First-principles data

r²SCAN+SOC predicts that Li₂ZrWN₄ (Pmn2₁) has a VB spin splitting of 10 meV and a conduction-band spin splitting of 45 meV.

r²SCAN+SOC predicts that C₁₅H₂₁BrO (P2₁) has a VB spin splitting of 0.00 meV and a conduction-band spin splitting of 0.00 meV.

r²SCAN+SOC predicts that BaSrSb2 (P-62m) has a VB spin splitting of 0.00 meV and a conduction-band spin splitting of 0.00 meV.

r²SCAN+SOC gives C₃H₅N₃S (P2₁/c) a VB spin splitting of 0.00 meV, an α (VB spin splitting) of 0.00 eV Å, a conduction-band spin splitting of 0.00 meV and a spin-splitting coefficient αCB of 0.00 eV Å.

r²SCAN+SOC gives NaAl(AsO4)F (C2/c) a VB spin splitting of 0.00 meV, an α (VB spin splitting) of 0.00 eV Å, a conduction-band spin splitting of 0.00 meV and a spin-splitting coefficient αCB of 0.00 eV Å.

r²SCAN+SOC predicts that Zr3N4 (Fd-3m) has a VB spin splitting of 0.00 meV, an α (VB spin splitting) of 0.00 eV Å, a conduction-band spin splitting of 0.00 meV and a spin-splitting coefficient αCB of 0.00 eV Å.

r²SCAN+SOC predicts that K₃NS₂O₆·H₂O (P1̄) has a VB spin splitting of 0.00 meV, an α (VB spin splitting) of 0.00 eV Å, a conduction-band spin splitting of 0.00 meV and a spin-splitting coefficient αCB of 0.00 eV Å.

r²SCAN+SOC gives CaMgNiH₄ (P2₁3) a VB spin splitting of 8 meV and a conduction-band spin splitting of 4 meV.

r²SCAN+SOC gives ZrCl₃ (C2/m) a VB spin splitting of 0.00 meV, an α (VB spin splitting) of 0.00 eV Å, a conduction-band spin splitting of 0.00 meV and a spin-splitting coefficient αCB of 0.00 eV Å.

r²SCAN+SOC gives C₁₀H₁₀O₄ (P1̄) a VB spin splitting of 0.00 meV, an α (VB spin splitting) of 0.00 eV Å, a conduction-band spin splitting of 0.00 meV and a spin-splitting coefficient αCB of 0.00 eV Å.

r²SCAN+SOC predicts that Rb2Li5B7O14 (Ama2) has a VB spin splitting of 0.00 meV and a conduction-band spin splitting of 0.00 meV.

r²SCAN+SOC predicts that Cs₂PbGeO₄ (Pmmn) has a VB spin splitting of 0.00 meV, an α (VB spin splitting) of 0.00 eV Å, a conduction-band spin splitting of 0.00 meV and a spin-splitting coefficient αCB of 0.00 eV Å.

r²SCAN+SOC gives AgZrVO₅ (C2/c) a VB spin splitting of 0.00 meV, an α (VB spin splitting) of 0.00 eV Å, a conduction-band spin splitting of 0.00 meV and a spin-splitting coefficient αCB of 0.00 eV Å.

r²SCAN+SOC gives K₂Ga₂O(BO₃)₂ (P321) a VB spin splitting of 8 meV, an α (VB spin splitting) of 0.10 eV Å and a conduction-band spin splitting of 0.00 meV.

r²SCAN+SOC predicts that HAsTeO5 (P21/c) has a VB spin splitting of 0.00 meV, an α (VB spin splitting) of 0.00 eV Å, a conduction-band spin splitting of 0.00 meV and a spin-splitting coefficient αCB of 0.00 eV Å.

r²SCAN+SOC predicts that YPSe₃S (P1̄) has a VB spin splitting of 0.00 meV, an α (VB spin splitting) of 0.00 eV Å, a conduction-band spin splitting of 0.00 meV and a spin-splitting coefficient αCB of 0.00 eV Å.

r²SCAN+SOC gives Ca2Pd3O8 (C2/m) a VB spin splitting of 0.00 meV, an α (VB spin splitting) of 0.00 eV Å, a conduction-band spin splitting of 0.00 meV and a spin-splitting coefficient αCB of 0.00 eV Å.

r²SCAN+SOC predicts that Ca₃TeO₆ (R3̄) has a VB spin splitting of 0.00 meV, an α (VB spin splitting) of 0.00 eV Å, a conduction-band spin splitting of 0.00 meV and a spin-splitting coefficient αCB of 0.00 eV Å.

r²SCAN+SOC predicts that Na3In(PO4)2 (P21/c) has a VB spin splitting of 0.00 meV, an α (VB spin splitting) of 0.00 eV Å, a conduction-band spin splitting of 0.00 meV and a spin-splitting coefficient αCB of 0.00 eV Å.

r²SCAN+SOC predicts that Na₃P (P6₃cm) has a VB spin splitting of 0.00 meV and a conduction-band spin splitting of 0.00 meV.

r²SCAN+SOC gives Tl₃O(OH) (C2/m) a VB spin splitting of 0.00 meV, an α (VB spin splitting) of 0.00 eV Å, a conduction-band spin splitting of 0.00 meV and a spin-splitting coefficient αCB of 0.00 eV Å.

r²SCAN+SOC gives Rb₄ClF₃ (Cmmm) a VB spin splitting of 0.00 meV, an α (VB spin splitting) of 0.00 eV Å, a conduction-band spin splitting of 0.00 meV and a spin-splitting coefficient αCB of 0.00 eV Å.

r²SCAN+SOC gives Tl₂(HF₂)F (Immm) a VB spin splitting of 0.00 meV, an α (VB spin splitting) of 0.00 eV Å, a conduction-band spin splitting of 0.00 meV and a spin-splitting coefficient αCB of 0.00 eV Å.

r²SCAN+SOC predicts that C28H14Cl2N4 (P-1) has a VB spin splitting of 0.00 meV, an α (VB spin splitting) of 0.00 eV Å, a conduction-band spin splitting of 0.00 meV and a spin-splitting coefficient αCB of 0.00 eV Å.